HSE06 predicts that AlCNb2 MAX phase in P6_3/mmc has an enthalpy of formation of -0.68 eV per atom.